{"compound": "C12H14CuN4O4", "space_group": "#43", "method": "r²SCAN+rVV10", "shear modulus [GPa]": 5.5, "Young's modulus [GPa]": 14.5, "Poisson coefficient": 0.33, "D_calc [g/cc]": 1.73, "incompressibility K [GPa]": 11.5, "A^U": 13}